Crystal	Space group	Method	Average electron effective mass [m_e]
Zn₃CoFe₈O₁₆	P4̄m2, tetragonal	r²SCAN+U	2.40
Ac₄Co₃FeO₁₂	P1̄, triclinic	r²SCAN+U	0.88
KLiSi₂O₅	P2₁, monoclinic	r2SCAN	0.51
LaZn₂PN₄	I4̄2m, tetragonal	r2SCAN	0.35
Li₆NiO₄	Pmmn, orthorhombic	r²SCAN+U	7.90
C34H28O2	P-1	r²SCAN+rVV10	7.50
NaLiAg2I4	I-4	r²SCAN+rVV10	0.31
CsBiHgTe₃	Cmcm, orthorhombic	r²SCAN+rVV10	0.13
Li₂CaCeS₄	P2/m, monoclinic	r2SCAN	27.00
BaMnSe₂	P2₁/c, monoclinic	r²SCAN+rVV10	5.40
Na₃CuCl₆	R3̄m, rhombohedral	r²SCAN+rVV10	0.90
Li2GaAlTe4	I-4	r²SCAN+rVV10	0.55